r2SCAN run on Y2Ag3AuAl4 (space group P-4m2), 197Au Mössbauer spectrum finished: quadrupole splitting ΔEQ of Au = -0.98 mm/s, electric field gradient Vzz at Au = -9.26 ×10²¹ V/m², EFG asymmetry parameter η at the Au site = 0.00
r2SCAN run on Mg6Pd2Au (space group P42/mnm, #136), 197Au Mössbauer parameters finished: quadrupole splitting ΔEQ of Au = 1.20 mm/s, electric field gradient Vzz at Au = 11.4 ×10²¹ V/m², EFG asymmetry parameter η at the Au site = 0.07
r2SCAN run on YIr3Ge2 (space group P6/mmm, #191), 193Ir Mössbauer parameters finished: quadrupole splitting ΔEQ of Ir = 1.93 mm/s, electric field gradient Vzz at Ir = 11.7 ×10²¹ V/m², EFG asymmetry parameter η at the Ir site = 0.65
r2SCAN run on Y3RhIr2InSn2 (space group Amm2, #38), 193Ir Mössbauer parameters finished: quadrupole splitting ΔEQ of Ir = 5.93 mm/s, electric field gradient Vzz at Ir = 38.1 ×10²¹ V/m², EFG asymmetry parameter η at the Ir site = 0.25